Computed values

A surface O atom (bonded to Si, and to Ge of the adsorbate; 0.1 Å above the adsorbate-free surface's top heavy atom) beside the adsorbed product of the step O-Ge(OMe)3* + Sb(SiMe3)3 → O-Ge(OMe)2(Sb(SiMe3)2)* + SiMe3(OMe) (earlier: Ge(OMe)4 binds at O-H and loses OMe as MeOH) on α-cristobalite SiO2 (101) with silanol number αOH = 4.9 nm⁻² (single silanols) (surface coverage 0.61 nm⁻²) was studied in r2SCAN ΔSCF on r2SCAN+rVV10 geometries (remark: its lab check passed, but had no case like this; the product may have lower forms; less sure, as electrons probably drifted into a level that the hole pulls down), where its O 1s binding energy (referenced to the vacuum level of the adsorbate-free surface, calibrated to one measured line) equals 537.21 eV, its oxygen 1s core-electron binding energy shift (ΔCEBE) from the same level in the substrate equals -0.76 eV and its core-hole screening contribution to the O 1s BE shift relative to the substrate signal equals -0.73 eV.

Within r2SCAN ΔSCF on r2SCAN+rVV10 geometries, a surface O atom (bonded to 3 Hf; 3.2 Å below the adsorbate-free surface's top heavy atom; one of 2 alike) beside intact adsorbed Hf(NEtMe)4 on monoclinic HfO2(-111) fluorinated to 18.3 F atoms/nm² (surface coverage 0.76 nm⁻²) (remark: its lab check passed, but had no case like this; the surface is metastable, as it has a lower form; a bond of the surface opens) is found to have an O 1s binding energy (referenced to the vacuum level of the adsorbate-free surface, calibrated to one measured line) of 537.65 eV, an oxygen 1s core-electron binding energy shift (ΔCEBE) from the same level in the substrate of -0.19 eV, an initial-state term of ΔEB(O 1s) relative to the substrate line of -0.18 eV and a core-hole screening contribution to the O 1s BE shift relative to the substrate signal of -0.01 eV.